Task: estimate the DFT (r2SCAN) result for Ag2B2Se3S [C2].
Answer: ⟨V_Bader⟩(Ag) 19.9 Å³, ⟨V_Bader⟩(B) 6.2 Å³, ⟨V_Bader⟩(Se) 24.0 Å³ and ⟨V_Bader⟩(S) 22.0 Å³